amorphous WO3 with 4.1 OH per nm² (a model of tungsten's native oxide), carrying the product of O-H* + MoO2Cl2 → O-MoO2Cl* + HCl, reaction MoO2Cl* + H2 → (MoO2Cl·H2)* (with its H-H bond parted), 1.46 nm² cell, gas at 10 Pa
functional: transition-state theory on rev-vdW-DF2//r²SCAN+rVV10
remark: not checked against measurements; a spin crossing wasn't calculated; one patch of a glass that a learned potential made; the path was followed in a higher electronic state; the precursor's own reaction is doubtful; the product can fall back, so it assumes a further step that takes 1 s; with estimated vibrations
log10 of the net rate per site in s⁻¹, ignoring competing reactions (150 °C): -17.2
log10 of the net rate per site in s⁻¹, ignoring competing reactions (250 °C): -13.5
log10 of the net rate per site in s⁻¹, ignoring competing reactions (350 °C): -12.4
log10 of the net rate per site in s⁻¹, ignoring competing reactions (450 °C): -12.2

OsAl intermetallic (space group #221), B bound to the Al vacancy, B coordination: 8 Os + 6 Al
functional: RPBE on rescaled r²SCAN geometries
remark: not checked against measurements; the lone vacancy reconstructs, with one Os atom moved from its own site to a site of Al
binding energy of interstitial B to the vacancy (positive if they attract, without zero-point energy): 1.86 eV
binding energy of interstitial B to the vacancy (positive if they attract, with zero-point energy from r2SCAN): 1.95 eV

2H-WS2 (P63/mmc) with 12.5% of the W atoms replaced by Ta (2.3×10²¹ cm⁻³), layered crystal in bulk form, neutral dopant superlattice, r2SCAN+rVV10 cell parameters of the undoped host, SOC excluded
functional: HSE06 on r²SCAN+rVV10 geometries
remark: not checked against measurements
dopant scattering potential for holes (rms matrix element times cell volume, between states 1.14 Å⁻¹ apart and 0.96 eV from the band edge): 81 eV Å³

Hf2Si2O5N2 glass, reaction Si-O + H2O → Si-OH + H-O of one molecule with one Si-O bond, one typical bond, r = 1.59 Å, θ(Si–O–Si) = 171°, nearest neighbors of attacked Si: 3 O and 1 N, of leaving O: 2 Si
functional: r²SCAN on r²SCAN+rVV10 geometries
remark: barely checked against measurements; a learned potential made the glass; other bonds change too; probably about 0.2 eV too low, to judge by coupled cluster on molecules; the search is unsure in glasses with a metal; the highest of 2 saddles; the attacked bond doesn't fully break; a higher saddle may lie on the way
transition-state energy (relative to the free gas and the empty glass): 1.26 eV

single W atom adsorbed on a free-standing 2H-WSe2 monolayer at +2% biaxial strain
functional: rev-vdW-DF2
most stable charge with Fermi level in mid gap: 0.00 e

gas-phase reaction SiF3(OEt) → SiHF3 + MeCHO
functional: CCSD(T)//PBE0-D3(BJ)
remark: not checked against measurements
activation enthalpy at 298 K (one step): 318.1 kJ/mol

InGaZnO4 in the amorphous phase, Zn atom (bonded to 4 O; 3.58 Å from the defect) at an O vacancy holding one H (charge -1; as H on metal; the missing O was bonded to 2 Ga and 1 Zn; nearest metals Ga at 1.6 Å, Zn at 1.6 Å, Ga at 1.9 Å, Zn at 3.6 Å and Ga at 3.8 Å)
functional: r2SCAN
remark: such values missed their lab check; a learned potential made the glass; metals trap two of the electrons, and in HSE06 such forms are almost never as stable as charge +1; includes a lasting rearrangement of the glass
quadrupole coupling C_Q of ⁶⁷Zn: 27.3 MHz
field-gradient asymmetry η: 0.79

Zr3AlN (zirconium aluminum nitride) (space group #63), after r2SCAN structural relaxation, unit cell with a < c < b
functional: r2SCAN
product ρλ of resistivity and mean free path (constant mean free path, along a): 8.42 ×10⁻¹⁶ Ω m²
product ρλ of resistivity and mean free path (constant mean free path, along b): 54.6 ×10⁻¹⁶ Ω m²
product ρλ of resistivity and mean free path (constant mean free path, along c): 19.1 ×10⁻¹⁶ Ω m²
product ρλ of resistivity and mean free path (constant mean free path, from the conductivity's mean over directions): 15.8 ×10⁻¹⁶ Ω m²

amorphous phase of In-Ga-Zn-O with 1:1:2 cation stoichiometry, O atom (bonded to 2 In and 2 Zn at 2.02 to 2.21 Å), quenched sample no. 6, free of defects
functional: r2SCAN
remark: such values missed their lab check; a learned potential made the glass
quadrupole coupling C_Q of ¹⁷O: -3.50 MHz
field-gradient asymmetry η: 0.60

Y3Pt2Ga9 intermetallic (space group #71), r2SCAN-relaxed structure, a < b < c
functional: r²SCAN + spin-orbit coupling + Boltzmann transport with a constant mean free path
remark: the same calculation in r2SCAN missed its lab check; so anisotropic that a polycrystal's value can lie far from the mean
apparent carrier density from the size of the mean Hall coefficient at 295 K: 3.62 ×10²² cm⁻³
Hall mobility at 295 K per nm of mean free path: 0.823 cm²/(V s)

CpH adsorbed on bare NiSi(010), in the setting Pnma, whose b is the shortest axis, associative (non-dissociative) adsorption at 0.89 nm⁻²
functional: r²SCAN+rVV10
remark: the thin slab distorts; the surface is metastable, as it has a lower form
deformation energy of the surface: 0.25 eV
deformation energy of the adsorbate: 2.41 eV
interaction energy of the deformed adsorbate and surface: -5.31 eV
nonlocal dispersion term of the adsorption energy: -0.48 eV

methylated amorphous SiO2 (a model of SiOCH), with 2.8 Si-CH3 and 1.4 OH per nm², PH3 adsorbed, 1.45 nm² cell
functional: r²SCAN+rVV10
remark: one patch of a glass that a learned potential made; the slab may have a lower form
change in the cell's dipole moment on adsorption (positive if its positive end points outward): -0.02 e Å
zero-point correction to the adsorption energy: 0.05 eV
harmonic entropy of adsorption (250 °C, 1 bar): -115 J/(mol K)